[r2SCAN meta-GGA] amorphous In-Ga-Zn oxide (In:Ga:Zn = 2:1:2), 13 non-hydroxyl O atoms (those within 4 Å of the defect) at interstitial H (charge +1; as a hydroxyl; nearest metals In at 2.6 Å, In at 2.7 Å, Ga at 2.7 Å, In at 2.8 Å and In at 3.0 Å) (remark: not checked against measurements; a learned potential made the glass; without the cell's charged background, about 0.2 eV higher per unit of positive charge): mean initial-state ΔEB(O 1s) relative to the same atoms with no defect = 0.13 eV
[ωB97M-V/C-PCM//B3LYP-D4] cleavage of the Ge-H bond of Ge(SiH3)3-H (a cluster model of SiGe) by HF2⁻ with NH4⁺ in aqueous solution, 1 M pre-complexed etchant, +3 explicit H2O, direct reaction, no adduct formed (remark: this method missed its lab check; ωB97M-V's barriers for Ge and SiGe are far above those from measured etch rates): overall free-energy barrier ΔG‡ (25 °C, largest climb from the reactants or any earlier minimum) = 143.8 kJ/mol, log10 k (Eyring, per bond, k in s⁻¹, 25 °C, 1 M preassociated etchant) = -12.4
[r2SCAN+rVV10] bixbyite-structure In2O3(111) fluorinated to 3.4 F per nm², ligand transfer F* + AlH(CH3)2 → H* + AlF(CH3)2, which hands H to a top In atom (originally bonded to 3 O and 3 F), 1.78 nm² slab cell (remark: this method missed its lab check on barriers; a higher saddle may lie on the way; a lower path may exist; the barrier may be largely the molecule's release from another site): relative energy of the transition state, with the separated reactants as zero = -1.23 eV, reverse activation barrier relative to the adsorbed products = 0.51 eV
[r2SCAN with HSE06 band edges] rhombohedral AlF3, Au(i) (remark: a lower state may be missing): max. stable charge state q = 2 e
[HSE06 hybrid DFT] alpha-Al2O3, Ru(Al), charge -2, spin 1/2, about C1 symmetry, nucleus: Ru with 6 O at 2.10 to 2.30 Å, part of the defect and with the most spin (remark: transition-metal guests' couplings missed their lab check; this charge is never the stable one; the orbital term is left out, and may be large): ¹⁰¹Ru isotropic hyperfine constant = 56.7 MHz, dipolar hyperfine coupling T of ruthenium-101 (A∥ = a_iso + 2T) = -36.1 MHz
[r2SCAN+rVV10] Ru/o-ZrO2/Ru stack in short circuit ((111)-oriented Pca2_1 film, (0001)-oriented metal), 6 cation planes thick, hcp Ru strained to fit the film, abrupt single-domain model, polarization counted from cubic fluorite, with 1/2 O removed and 1/2 N added for each outermost cation at its top interface, polarized away from the top interface, at the interface that the polarization points toward (remark: not checked against measurements): areal density of contacts between oxygen in the film and ruthenium in the electrode = 6.6 per nm², shortest O(film)–Ru(electrode) distance = 2.03 Å, mean contact distance between the film's oxygen and the electrode's ruthenium atoms = 2.09 Å, areal density of contacts between zirconium in the film and ruthenium in the electrode = 30.6 per nm², shortest Zr(film)–Ru(electrode) distance = 2.96 Å, mean contact distance between the film's zirconium and the electrode's ruthenium atoms = 3.35 Å
[r2SCAN+rVV10] hydroxylated (-111) face of monoclinic-phase ZrO2 with bridge-bonded OH at an areal density of 4.5 nm⁻², gain peak (mostly the O-H stretch of weakly hydrogen-bonded OH bonded to two Zr) in the infrared difference spectrum (after less before, reacting groups only, field normal to the surface, 20 cm-1 line width) of the step O-H* + HfCl4 → O-HfCl3* + HCl, 1.3 nm² per periodic cell (remark: not checked against measurements; the product may have lower forms): increase in infrared intensity per cell (equivalent single line of the same height) = 1.6 km/mol
[optB86b-vdW on r2SCAN geometries] Al2Cu (space group I4/mcm), Bi impurity, chemical potentials bounded by the elemental phases or spontaneous vacancy formation, competing compounds not considered (remark: the same calculation in r2SCAN missed its lab check; this route is in doubt): activation energy for Al-vacancy-mediated diffusion at equilibrium under Cu-rich conditions, referenced to the most stable site = 1.54 eV, equilibrium activation energy for diffusion by the Al vacancy mechanism, relative to its most stable site (Al-rich limit) = 1.78 eV
[r2SCAN-D4//ωB97X-D3(BJ)] reaction of RhF6 with CH3OH to form Rh(CH3O)F5 and HF in the gas phase (remark: the same calculation in ωB97M-V missed its lab check on transition metals' reaction enthalpies; spin-contaminated; a ground state's spin is unsure): enthalpy of reaction at 298 K = -63.8 kJ/mol
[RPBE//rev-vdW-DF2] reaction Al(C2H5)(EtCp)* → Al(C2H5)* + (EtCp)* on Al/Ru-terminated RuAl(110) (remark: this method puts whole depositions too far uphill; an adsorbate's ring lies on the surface, and has nearly left its metal): reaction energy with each species adsorbed separately = -0.57 eV
[r2SCAN meta-GGA] zinc-blende AlP (space group F-43m), Fe on Al's site, neutral, 5 unpaired electrons: interatomic separation r(Fe-P) for the 4 P atoms closest to Fe = 2.35 Å, harmonic iron–phosphorus stretch constant for the 4 closest phosphorus atoms = 5.6 eV/Å²
[r2SCAN on HSE06 geometries] zinc-blende GaAs, (Mg(Ga) + V(As)) complex, q = +1, S = 1/2, approximately C_3v symmetry (remark: this charge is never the stable one; not fully relaxed): N↑ − N↓ summed over all As atoms = 0.23 electrons, N↑ − N↓ summed over all Ga atoms = 0.65 electrons, N↑ − N↓ summed over all Mg atoms = 0.13 electrons
[r2SCAN+rVV10 on rescaled r2SCAN geometries] MoN (space group Pnma), migration of the P interstitial, in its equilibrium configuration P kicks out a host N atom and occupies its site (remark: not checked against measurements; the small cell strains the interstitial, raising its energy; the small cell strains the saddle, raising its energy; a lower path may have been missed; reaching this path from the most stable site may cost more): diffusion barrier in the (100) plane without zero-point correction = 3.29 eV, migration energy Em within the (100) plane including r2SCAN ZPE = 3.27 eV
[harmonic transition-state theory on optB88-vdW//rev-vdW-DF2] the reaction CH3CH2I* → CH2CH2I* + H* on Ru(0001) precovered with 4.9 I per nm², 1.02 nm² cell (remark: the same calculation in rev-vdW-DF2 missed its lab check on clean surfaces' barriers; an adsorbed state may be short-lived): base-10 logarithm of the per-site reverse rate constant in s⁻¹ at 300 °C and unit coverages = 7.9
[r2SCAN meta-GGA] O vacancy with 2 added H atoms near the amorphous Al2O3/amorphous SiO2 interface, d_int = 1.7 Å (in a-SiO2, from interface #1) (remark: one site in one model; the passivant doesn't stay bonded at the defect; includes a wider rearrangement of the stack; an unsure charge correction; not checked against measurements): total detachment energy of 2 H to free atoms, Fermi level at the valence band edge of amorphous Al2O3 = 7.41 eV
[PBEsol ΔSCF on HSE06 geometries] amorphous HfO2 on amorphous Al2O3, Hf atom (bonded to 5 O at 1.89 to 2.37 Å; 1.7 Å from the defect's centre; 0.5 Å into the amorphous HfO2 from the interface) at an O vacancy (charge 0; 0.5 Å into the amorphous HfO2 from the interface) in a stack (remark: atoms' shifts narrowly missed their lab check; one small model of the interface; the frozen core made Hf's shifts 21% too large in test molecules): Hf 4f BE shift (reference: mean peak position inside the amorphous HfO2, defect absent) = -0.29 eV, Hf 4f initial-state shift with respect to the average binding energy in the interior of the amorphous HfO2 without the defect = -0.15 eV, Hf 4f CLS, screening part (ref. mean line inside defect-free a-HfO2) = -0.14 eV
[DD-r2SCAN] HfO2 (space group Pca21), Sc on Hf's site next to Sc on Hf's site, in its lowest form at each charge (remark: the pair may not be bound; its two charges lie on unlike sites or axes; not checked against measurements): ε(0/-2) − Ev = 1.61 eV, d(ET − EV)/dp, 0/-2 level = -4 meV/GPa, d[EC − ε(0/-2)]/dP = 15 meV/GPa
[HSE06 hybrid DFT] Ge vacancy near the SiO2 interface with fully relaxed (001)-oriented Si0.25Ge0.75, 9.0 Å within the Si0.25Ge0.75 at interface 2, 3×Ge + 1×Si bonds at the site, EF = VBM(Si0.25Ge0.75), referenced to Ge (remark: one site in one model; not checked against measurements): formation energy of the defect with charge q = -4 = 6.17 eV
[r2SCAN meta-GGA] interstitial H in amorphous InGaZnO4, 168-atom sample no. 7 (remark: a learned potential made the glass; the activation energy is too high, to judge by measurements): Em (long-range, from the deepest site), q = +1 = 1.08 eV
[DFT (PBEsol)] (0001) twin boundary in WC-type TaN, pulled along its normal at 0 K with the lateral lattice held, 16-site bicrystal 2.9 Å across at its narrowest with boundaries 11 Å apart (remark: not checked against measurements): (σ_max − σ_max,bulk)/σ_max,bulk, bulk pulled the same way in its primitive cell = -24.3 %
[DFT (PBEsol)] adsorbed aluminum cluster of 2 atoms on single-layer MoSe2, lowest-lying isomer found, unreacted with the support (remark: the same calculation in r2SCAN+rVV10 missed its lab check): −E_form per atom of the adsorbed cluster, relative to isolated adatoms (positive = stable) = 0.25 eV, E_(N−1) + E1 − EN (adsorbed clusters and isolated adatom) = 0.50 eV, excess energy per atom relative to the bulk metal = 2.01 eV, per-atom atomization energy of the supported cluster, to free atoms and the bare surface = 1.80 eV
[DFT (PBEsol)] antipolar orthorhombic (Pbca) Hf0.5Zr0.5O2 with Ca on 6.25% of the cation sites and compensating vacancies on 3.12% of the O sites, clamped to the polar phase's (001) plane at 0% biaxial strain, in its own lowest orientation, one quasi-random Hf15Zr15Ca2O62 cell (remark: not checked against measurements): energy relative to the polar o-phase (Pca2_1) film = -13.5 meV per formula unit
[r2SCAN ΔSCF on HSE06 geometries] amorphous HfO2 on amorphous InGaZnO4, O atom (bonded to 2 Ga at 1.84 to 1.88 Å and 1 In at 2.07 Å; 4.5 Å from the defect's centre; 4.3 Å into the amorphous InGaZnO4 from the other interface) at an O vacancy (charge +2; 6.5 Å into the amorphous InGaZnO4 from the interface) in a stack (remark: atoms' shifts narrowly missed their lab check; one small model of the interface): O 1s BE shift (reference: mean peak position inside the amorphous InGaZnO4, defect absent) = 0.54 eV
[LAK on r2SCAN geometries] a-InGaZnO (In:Ga:Zn = 1:1:4), O atom (bonded to 4 Zn; 3.07 Å from the defect) at an O vacancy with one H 3.8 Å away (charge -1; as H on metal; the missing O was bonded to 1 In, 1 Ga and 2 Zn; the metals nearest to the vacant site are Zn at 1.6 Å, In at 1.6 Å, Zn at 2.1 Å, Zn at 2.4 Å and Ga at 2.9 Å) (remark: such values missed their lab check; a learned potential made the glass; it may ionize in a larger cell; metals trap two of the electrons, and in HSE06 such forms are almost never as stable as charge +1): ¹⁷O quadrupolar coupling constant C_Q = -2.41 MHz